Calculated properties

Crystal; Symmetry; System; Method; Remark; top zone-centre optical mode [cm-1]
SrRu2GeAs; I4mm; +3% biaxial strain in the (001) plane, other dimensions held; hybrid DFT (HSE06); without LO-TO splitting; 259
GeInSbSe; P3m1; -; r²SCAN+D3(BJ); without LO-TO splitting; 263
CuInPdY; F-43m, #216; constrained to the YPtPdIn lattice; DFT (PBEsol); without LO-TO splitting; 173
ZnHgS2; Pmn21; +1.5% biaxial strain in the (001) plane; hybrid DFT (HSE06); without LO-TO splitting; 319
AlCdN3Si; P21, #4; -1.5% (100) biaxial strain; DFT (r2SCAN); without LO-TO splitting; 929
PtSn8Zn3; Pm-3m, #221; -; HISS; without LO-TO splitting; 152
As2B5N3; Imm2, #44; -; DFT (PBEsol); without LO-TO splitting; 1040
Sn3C5; P-43m; -; PET-OMat-S (machine-learned potential); without LO-TO splitting; 710
AlCHf2; R3m, #160; -; DFT (PBEsol); without LO-TO splitting; 616
Ba2ZrMnO6; Fm-3m; -; DFT (r2SCAN); "not the ground state; without LO-TO splitting"; 749
Ba2MnO3; Immm, #71; -; PET-OMat-S (machine-learned potential); without LO-TO splitting; 423
Ge5Pb3; Pmm2, #25; constrained to the Sn3Ge5 lattice; SevenNet-l3i5 (machine-learned potential); without LO-TO splitting; 271
Cd3Hg2S4Te; Imm2, #44; at 4 GPa; PET-MAD-S 1.6 (machine-learned potential); without LO-TO splitting; 300
Ca3GaO; Pm-3m, #221; -1.6% (001) biaxial strain; DFT (r2SCAN); without LO-TO splitting; 342
F6NaRu; R-3, #148; -; SevenNet-l3i5 (machine-learned potential); "doubtful: it relaxed to a cell whose proportions differ from the given one's by over 8%; without LO-TO splitting"; 630
Hg2MgPbS4; Cm, #8; constrained to the MgCdHg2S4 lattice; DFT (PBEsol); without LO-TO splitting; 388
In4GaAs2Sb3; R3m; -; DFT (PBEsol); without LO-TO splitting; 208
Mn3Nb2V; P4/mmm, #123; (110) in-plane biaxial strain of +3%, no out-of-plane cell relaxation; DFT (PBEsol); without LO-TO splitting; 308
Rh4W; I4/mmm, #139; -; hybrid DFT (HSE06); without LO-TO splitting; 253
VW2; I4/mmm; -; HISS; without LO-TO splitting; 338
H2PdSr; R-3m, #166; -; DFT (r2SCAN); without LO-TO splitting; 1868
Ba2LaRuO6; R-3; +1% uniaxial strain along [0001]; DFT (r2SCAN); "not the ground state; without LO-TO splitting"; 739
Hg2S2Te3Zn3; R3m, #160; -1% (10-10) biaxial strain; PET-OMat-S (machine-learned potential); without LO-TO splitting; 304
BGa2InP4; R3m, #160; +1% (0001) biaxial strain; DFT (r2SCAN); without LO-TO splitting; 725
Ir2CuZn; P4mm; +0.75% uniaxial strain along [100]; DFT (r2SCAN); without LO-TO splitting; 224
Co3Fe2Mn; P2/m, #10; -; PET-OMat-S (machine-learned potential); without LO-TO splitting; 293
Cu3P; P6322; -; hybrid DFT (HSE06); without LO-TO splitting; 355
LuCuSi; P63mc; +1% biaxial strain in the (0001) plane; DFT (r2SCAN); without LO-TO splitting; 318
Cd2MgSe5Sn2; R3m, #160; -; PET-OMat-S (machine-learned potential); without LO-TO splitting; 233
Cu2Se2SiTe; Imm2, #44; -; DFT (r2SCAN); without LO-TO splitting; 412
Pd3In; Pm-3m; +1.6% uniaxial strain along [110]; DFT (r2SCAN); without LO-TO splitting; 197
MoV5; P-3m1, #164; -1.2% (0001) biaxial strain; PET-OMAD-S (machine-learned potential); without LO-TO splitting; 295